Simulation summary

We ran RPBE on Cu (fcc) sigma-3 (111)[11̄0] symmetric tilt grain boundary containing Rh (solute concentration at the boundary of 1 atom/0.66 nm²) (remark: the same calculation in r2SCAN missed its lab check) and found that its ΔE_seg for the most stable segregation site, bulk Cu substitutional reference (negative = attractive) is 0.03 eV.